{"compound": "Cs2MnCoI6", "space_group": "P-3m1", "method": "PET-OMat-S (machine-learned potential)", "shear modulus (Hill average) [GPa]": 3.11, "Young's modulus (Hill average) [GPa]": 8.39, "elastic constant C11 [GPa]": 15.79, "elastic constant C12 [GPa]": 6.90, "elastic constant C13 [GPa]": 2.91, "elastic constant C33 [GPa]": 26.44}
{"compound": "cubic SrSnO₃", "space_group": "Pm3̄m, #221", "method": "MACE-MPA-0 (machine-learned potential)", "shear modulus (Hill average) [GPa]": 85.53, "Young's modulus (Hill average) [GPa]": 213.1, "elastic constant C11 [GPa]": 273.8, "elastic constant C12 [GPa]": 72.72, "elastic constant C44 [GPa]": 76.78, "Poisson's ratio (Hill average)": 0.246}
{"compound": "SiSn", "space_group": "F4̄3m, #216", "method": "DFT (PBE)", "shear modulus (Hill average) [GPa]": 37.26, "Young's modulus (Hill average) [GPa]": 91.31, "elastic constant C11 [GPa]": 91.55, "elastic constant C12 [GPa]": 37.35, "elastic constant C44 [GPa]": 46.11}
{"compound": "Pb2Hg2SeTe3", "space_group": "Pm", "method": "SevenNet-0 (machine-learned potential)", "shear modulus (Hill average) [GPa]": 7.45, "Young's modulus (Hill average) [GPa]": 20.65}
{"compound": "ZrSiO", "space_group": "P4/nmm", "method": "PET-MAD-S 1.6 (machine-learned potential)", "shear modulus (Hill average) [GPa]": 116.5, "Young's modulus (Hill average) [GPa]": 283.4, "elastic constant C11 [GPa]": 294.8, "elastic constant C12 [GPa]": 112.3, "elastic constant C13 [GPa]": 66.42, "elastic constant C33 [GPa]": 423.3}
{"compound": "SrMg₂Bi₂", "space_group": "P3̄m1, #164", "method": "PET-MAD-S 1.6 (machine-learned potential)", "shear modulus (Hill average) [GPa]": 22.52, "Young's modulus (Hill average) [GPa]": 55.24, "elastic constant C11 [GPa]": 65.23, "elastic constant C12 [GPa]": 21.08, "elastic constant C13 [GPa]": 17.37, "elastic constant C33 [GPa]": 61.08}
{"compound": "CsCl-type CaHg", "space_group": "Pm3̄m, #221", "method": "MACE-MPA-0 (machine-learned potential)", "shear modulus (Hill average) [GPa]": 17.95, "Young's modulus (Hill average) [GPa]": 45.13, "elastic constant C11 [GPa]": 50.81, "elastic constant C12 [GPa]": 21.02, "elastic constant C44 [GPa]": 20.34, "Poisson's ratio (Hill average)": 0.257}
{"compound": "ZnHg₂STe₂", "space_group": "P3m1, #156", "method": "MACE-MPA-0 (machine-learned potential)", "shear modulus (Hill average) [GPa]": 15.32, "Young's modulus (Hill average) [GPa]": 40.63, "elastic constant C11 [GPa]": 62.28, "elastic constant C12 [GPa]": 28.15, "elastic constant C13 [GPa]": 24.30, "elastic constant C33 [GPa]": 73.20}